At the r2SCAN level, Ta5As4 in I4/m shows a ρ(300 K) for 8 nm × 8 nm wire from r2SCAN of 47.9 μΩ cm.
At the r2SCAN level, AcTe in Fm-3m shows a ρ(300 K) for 8 nm × 8 nm wire from r2SCAN of 45.3 μΩ cm.
At the r2SCAN level, Zr2Ag in I4/mmm shows a ρ(300 K) for 8 nm × 8 nm wire from r2SCAN of 41.7 μΩ cm.
According to r2SCAN, BaMg2Au4Si2 in P4/mmm has a ρ(300 K) for 8 nm × 8 nm wire from r2SCAN of 30.9 μΩ cm.